Simulation summary

When a free-standing (010) slab of polar orthorhombic (Pca21) Hf₀.₅Zr₀.₅O₂ with 6 cation layers (polarization along the c axis, alternating Hf/Zr layers, coverage of 2 HCl per 27 Å² on each surface) is calculated with r2SCAN on r2SCAN+rVV10 geometries (remark: not checked against measurements; sensitive to the arrangement of H), the abs. face-to-face vacuum-level offset is 0.01 eV. When a free-standing (001) slab of tetragonal (P42/nmc) HfO₂ with 6 cation layers (Miller indices referred to a 3.6 × 3.6 × 5.2 Å cell, 1 NH₃ adsorbed per 25 Å² surface cell on each side) is calculated with r2SCAN on r2SCAN+rVV10 geometries (remark: not checked against measurements; the film left that phase as it relaxed, and what it became depends on the search; sensitive to the arrangement of H), the abs. face-to-face vacuum-level offset is 0.01 eV. We ran r2SCAN on r2SCAN+rVV10 geometries on an m-ZrO₂ (010) slab in vacuum (P21/c, 6 cation layers) (surface loading of 1 NH₃ for every 27 Å² of each face) (remark: not checked against measurements; sensitive to the arrangement of H) and found that its abs. face-to-face vacuum-level offset is 0.00 eV. When a free-standing (100) film of 8 cation layers cut from anatase (I41/amd) TiO2 (2×1 cell, with 7 H2O taken up on each face per 72 Å² cell) is calculated with LDA on r2SCAN+rVV10 geometries (remark: not checked against measurements; some molecules are loosely bound and turn easily; sensitive to the arrangement of H), the abs. face-to-face vacuum-level offset is 0.00 eV.